Simulation summary

[BEEF-vdW] Mn4Ru8SbAs3 (space group Pm-3m, No. 221), under uniaxial strain of -1.5% in the [001] direction: magnetization M = 1.00 μB/atom
[PBEsol] Ba4ZrTaRu2O12 (space group R-3m, No. 166): magnetization M = 0.15 μB/atom
[LDA] AuCuFe2O4 (space group P-6m2), -1.2% biaxial strain in the (0001) plane: magnetization M = 0.76 μB/atom
[PBEsol] CrRhPd6 (space group P4/mmm, No. 123) (remark: doubtful): magnetization M = 0.00 μB/atom